Simulation summary

compound; space group; system; method; result
4H-SiC sample with 10^20.2 aluminum impurity atoms per cubic centimeter, grown at an anion share of 1 and a temperature of 1400 °C; -; -; VASP (PBEsol); "log10 of the hole concentration in cm⁻³ 19.77; log10 of the compensating charge density in cm⁻³ 16.04; solute supersaturation Δμ 0.251 eV"
LiSiS; P-3m1; -; a learned potential, on slabs that it relaxed and DFT didn't; "average surface energy of the equilibrium crystal shape from slabs relaxed with a machine-learned potential rather than DFT 0.48 J/m²; area fraction of the dominant facet family in the Wulff shape (MLIP-relaxed slabs, no DFT relaxation) 63 %; flatness of the equilibrium crystal shape from slabs relaxed with a machine-learning potential rather than DFT 3.11; elongation of the equilibrium crystal shape from slabs relaxed with a machine-learned potential rather than DFT 1; ECS sphericity from MLFF-relaxed slabs without DFT relaxation 0.73"
FeSi2; Fm-3m; (111) surface; GGA-PBE; surface energy 1.3 J/m²
Al4CO4 (aluminium tetraoxycarbide); Cmc21; -; HSE; calculated Eg^dir 4.98 eV
Bi2Ni3As2; P-3m1; -; r²SCAN; "ρ 9.33 g/cm³; cohesion energy 3.63 eV atom⁻¹; DOS(EF) 0.44 per eV per atom"
AcNiGe; P4/nmm; -; r²SCAN; enthalpy of formation -0.6 eV atom⁻¹
PuNi3-type Co3Gd; -; -; r²SCAN; enthalpy of formation -0.1 eV atom⁻¹
SnCaCs2Cl6; Fm-3m; -; r²SCAN+rVV10; enthalpy of formation -2.2 eV atom⁻¹